Simulation summary

Cu2In2O5 (Pna21), (001) surface, ending in O over In, from the bulk band edges
functional: DFT-r2SCAN
IP: 5.49 eV

Rh<sub>5</sub>SrAs<sub>2</sub> (011) (Immm), Sr termination above Rh and, on the other side, Rh termination above As
functional: DFT-r2SCAN
average surface energy: 1.60 J/m^2
mean tensile surface stress averaged over in-plane directions: 1.7 N/m

C<sub>8</sub>HN<sub>4</sub>O<sub>2</sub>Rb (101) (P2<sub>1</sub>/c), OH (out of C<sub>3</sub>OH) termination above CN (out of CN<sub>2</sub>), half a layer of Rb<sub>2</sub>C<sub>8</sub>O<sub>2</sub>N<sub>2</sub>, N (out of CN<sub>2</sub>), 3 C (out of C<sub>3</sub>OH) and N
functional: r2SCAN+rVV10
azimuthally averaged tensile surface stress: 0.1 N/m

Mg2Ge0.486Si0.514 (Fm-3m), random alloy
functional: DFT-r2SCAN
mean separation between nearest-neighbor magnesium and germanium atoms: 2.75 Å
mean separation between nearest-neighbor magnesium and silicon atoms: 2.75 Å

SnHf<sub>3</sub>Sr<sub>4</sub>O<sub>12</sub> (P-1), substitutional Pm impurity at the Sr site (Pm<sub>Sr</sub>), atomic position 2i: 0.01, 0.52, 0.25
functional: r2SCAN with HSE06 band edges
number of unpaired electrons outside 4f shells in charge state +1: 0.00
number of unpaired electrons outside 4f shells in charge state 0: 1
number of unpaired electrons outside 4f shells in charge state -1: 0.00

Y3AlO6 (R-3), (21-34) surface, ending in Y2O3 over YO3, from the bulk band edges
functional: DFT-r2SCAN
CBM depth below vacuum: 0.11 eV

Sn<sub>7</sub>TiO<sub>16</sub> (Immm), substitutional Mn impurity at the Sn site (Mn<sub>Sn</sub>), Wyckoff 2c, x = 0.5, y = 0.5, z = 0
functional: r2SCAN with HSE06 band edges
E(0/−) - E<sub>VBM</sub>: 3.04 eV
E<sub>CBM</sub> - E(0/−): 0.34 eV

Rb2TbScTe4 (P2/m)
functional: r2SCAN+rVV10
ΔH<sub>f</sub>: -1.56 eV atom⁻¹

elpasolite ErNaCs<sub>2</sub>Cl<sub>6</sub>, substitutional Mg impurity at the Er site (Mg<sub>Er</sub>)
functional: r2SCAN+rVV10 with HSE06 band edges
remark: further charges may be stable
0–0 transition energy for electron capture starting from charge state 0: 4.68 eV
E<sub>rel</sub> (e⁻ capture at q = 0): 1.77 eV
average phonon energy ⟨ħω⟩ for electron trapping at a defect of charge 0: 28 meV
lower bound on the HR factor for electron capture at charge 0: 62.5
classical barrier for nonradiative electron capture in the 0 charge state: 1.20 eV
vertical emission energy for radiative electron capture by the 0 state: 2.91 eV

antifluorite K2PtCl6 (Fm-3m), interstitial K, in equilibrium with the phases into which the crystal would decompose
functional: r2SCAN+rVV10 with HSE06 band edges
remark: further charges may be stable
formation energy in the +1 charge state with the Fermi level at the valence band maximum: -0.17 eV
formation energy in the 0 charge state with the Fermi level at the valence band maximum: 2.03 eV

ZnPt3O6 (Cmmm), O vacancy, site 8p at 0.21 0.37 0, in equilibrium with the phases into which the crystal would decompose
functional: r2SCAN with HSE06 band edges
remark: further charges may be stable
midgap formation energy: 1.27 eV

Cd0.25Zn0.75S (P63mc), random alloy
functional: r2SCAN+rVV10
E<sub>mix</sub>: 12.9 meV/atom
mixing enthalpy interaction parameter: 0.138 eV per shared site
density: 4.39 g/cc
departure of the cell volume from Vegard's law (positive if larger): -0.2 %

YAG (Y3Al5O12) (Ia-3d), Y migration by the vacancy mechanism, charge: 3, path: the easiest
functional: r2SCAN on a learned potential's paths
diffusion barrier: 2.97 eV

LaRhGe3 (I4mm), (101) surface, ending in half a plane of La over Ge
functional: DFT-r2SCAN
average surface energy: 1.18 J/m^2
mean tensile surface stress averaged over in-plane directions: 1.6 N/m

Pt<sub>4</sub>Fe (110) (I4/m), Fe termination above Pt and, on the other side, Pt termination above Pt and Pt
functional: DFT-r2SCAN
average surface energy: 2.08 J/m^2
mean tensile surface stress averaged over in-plane directions: 2.7 N/m

gallium vanadate (C2/m), substitutional Co impurity at the Ga site (Co<sub>Ga</sub>)
functional: r2SCAN with HSE06 band edges
remark: further charges may be stable
E(3+/2+) - E<sub>VBM</sub>: 0.66 eV
E<sub>CBM</sub> - E(3+/2+): 3.05 eV
E(2+/+) - E<sub>VBM</sub>: 0.77 eV
E<sub>CBM</sub> - E(2+/+): 2.94 eV
E(+/0) - E<sub>VBM</sub>: 1.29 eV
E<sub>CBM</sub> - E(+/0): 2.42 eV

wurtzite boron nitride, substitutional O impurity at the N site (O<sub>N</sub>), at the chemical potential limit most favorable to the defect
functional: r2SCAN with HSE06 band edges
midgap formation energy: 1.91 eV

barium yttrium oxide (Pnma), Ba-on-Y antisite defect (Ba<sub>Y</sub>), Wyckoff 4c, x = 0.07, y = 0.25, z = 0.39
functional: DFT-HSE06
remark: further charges may be stable
E(2+/+) - E<sub>VBM</sub>: 0.43 eV
E<sub>CBM</sub> - E(2+/+): 4.42 eV
E(+/0) - E<sub>VBM</sub>: 0.43 eV
E<sub>CBM</sub> - E(+/0): 4.41 eV
E(0/−) - E<sub>VBM</sub>: 0.78 eV
E<sub>CBM</sub> - E(0/−): 4.07 eV

InSbSe<sub>3</sub> (103) (Pnma), Se termination above Sb, Se, 2 Se, Se, InSe and Sb, from the bulk band edges
functional: DFT-HSE06
IP: 5.66 eV

CoNi8 (I4/mmm), (110) surface, ending in 3 Ni over CoNi2
functional: DFT-r2SCAN
E<sub>vac</sub> − E<sub>F</sub>: 4.89 eV

Ni<sub>2</sub>SrF<sub>6</sub> (10-10) (P-31m), half a layer of SrF<sub>2</sub> termination above Ni, from the bulk band edges
functional: DFT-HSE06
CBM depth below vacuum: 1.31 eV

Zn<sub>23</sub>Y<sub>6</sub> (Fm-3m), neutral missing Zn atom (v<sub>Zn</sub>), 32f (0.12, 0.12, 0.12), under zinc-rich growth conditions
functional: DFT-r2SCAN
unrelaxed E<sub>form</sub>: 0.87 eV

IrNi<sub>8</sub> (301) (I4/mmm), IrNi8 termination above IrNi8
functional: DFT-r2SCAN
azimuthally averaged tensile surface stress: 2.5 N/m

AlInCu<sub>2</sub>S<sub>4</sub> (102) (I-42m), S termination above Cu<sub>2</sub>InAlS<sub>2</sub>, from the bulk band edges
functional: DFT-r2SCAN
CBM depth below vacuum: 4.45 eV